First-principles data

Crystal; Space group; System; Functional; Result
SiGe; P-6m2; (11-20) surface, 7.8 Å film, hydrogen-capped; r2SCAN; calculated smallest direct gap 2.431 eV
Ga2CdPdSr; P4/nmm, #129; -; PET-OMat-S (machine-learned potential); "shear modulus (Hill average) 17.94 GPa; Young's modulus (Hill average) 48.66 GPa; elastic constant C11 85.48 GPa; elastic constant C12 28.25 GPa; elastic constant C13 51.36 GPa; elastic constant C33 79.60 GPa"
InAgAu; R3m, #160; -; LDA; calculated band gap 0.00 eV
SnGe(110) slab; F-43m, #216; H-terminated 4.3 Å slab; PBE+D3(BJ); ionization energy 4.87 eV